First-principles data

Crystal & Symmetry & Method & Computed band gap [eV] \\
\hline
Ca$_2$BiTaO$_6$ & Pmm2 & r2SCAN meta-GGA & 1.84 \\